| Formula | Case | Method | Remark | Mean length of the stretching bonds [Å] |
|---|---|---|---|---|
| SiO2(101) (α-cristobalite, 4.9 single silanols/nm²) | band of the O-H stretch of hydrogen-bonded OH bonded to Si (one mode per cell) at the reacting site after the step O-SiMe3* + ZrCl4 → O-ZrCl3* + SiMe3Cl (earlier: SiMe3(NMe2) binds at O-H and loses NMe2 as HNMe2), computational cell 1.6 nm² in area | PBEsol | the product may have lower forms | 0.986 |